First-principles data

According to r2SCAN, Pca2₁ HfO₂ with 6.25% Mg on cation sites, compensated by vacancies on 3.12% of O sites (clamped to the polar phase's (111) plane at -2% biaxial strain, in its own lowest orientation, one quasi-random Hf30Mg2O62 cell) (remark: not checked against measurements) has a total energy relative to the ferroelectric orthorhombic (Pca2_1) film of 0.0 meV per formula unit.
At the r2SCAN level, Ca-doped, O-deficient tetragonal ZrO₂ (P42/nmc) with Ca on 6.25% of cation sites and compensating vacancies on 3.12% of O sites (clamped to the polar phase's (001) plane at +2% biaxial strain, in its own lowest orientation, one quasi-random Zr30Ca2O62 cell) (remark: the same calculation in r2SCAN+rVV10 missed its lab check; the polar phase is strongly distorted; the tetragonal cell is distorted, and is tetragonal only on average) shows a total energy relative to the ferroelectric orthorhombic (Pca2_1) film of 13.8 meV per formula unit.
At the r2SCAN+rVV10 level, monoclinic (P21/c) Hf0.5Zr0.5O2 (clamped to the polar phase's (011) plane at 0% biaxial strain, in its own lowest orientation, one quasi-random Hf16Zr16O64 cell) (remark: not checked against measurements) shows a total energy relative to the ferroelectric orthorhombic (Pca2_1) film of 65.3 meV per formula unit.
According to r2SCAN, antipolar orthorhombic Pbca HfO₂ with a beryllium cation fraction of 3.12% and a compensating oxygen-vacancy concentration of 1.56% of O sites (clamped to the polar phase's (001) plane at +2% biaxial strain, in its own lowest orientation, one quasi-random Hf31BeO63 cell) (remark: not checked against measurements) has a total energy relative to the ferroelectric orthorhombic (Pca2_1) film of 0.5 meV per formula unit.
According to HSE06 on r2SCAN+rVV10 geometries, Pca2₁ Hf₀.₅Zr₀.₅O₂ with 3.12% Be on cation sites, compensated by vacancies on 1.56% of O sites (clamped to the polar phase's (001) plane at 0% biaxial strain, in its own lowest orientation, one quasi-random Zr16Hf15BeO63 cell) (remark: not checked against measurements) has a total energy relative to the ferroelectric orthorhombic (Pca2_1) film of 0.0 meV per formula unit.
According to LDA, polar orthorhombic (Pca21) Hf0.5Zr0.5O2 with Er on 6.25% of the cation sites and compensating vacancies on 1.56% of the O sites (clamped to the polar phase's (001) plane at +2% biaxial strain, in its own lowest orientation, one quasi-random Hf15Zr15Er2O63 cell) (remark: not checked against measurements) has a total energy relative to the ferroelectric orthorhombic (Pca2_1) film of -13.4 meV per formula unit.
At the HSE06 on r2SCAN+rVV10 geometries level, monoclinic P21/c HfO₂ with 12.5% cation-site Sc doping and 3.12% of O sites vacant for charge compensation (clamped to the polar phase's (001) plane at 0% biaxial strain, in its own lowest orientation, one quasi-random Hf28Sc4O62 cell) (remark: not checked against measurements) shows a total energy relative to the ferroelectric orthorhombic (Pca2_1) film of -53.9 meV per formula unit.
According to LDA, Pca2₁ HfO₂ with 6.25% Sc on cation sites, compensated by vacancies on 1.56% of O sites (clamped to the polar phase's (111) plane at 0% biaxial strain, in its own lowest orientation, one quasi-random Hf30Sc2O63 cell) (remark: not checked against measurements) has a total energy relative to the ferroelectric orthorhombic (Pca2_1) film of -0.2 meV per formula unit.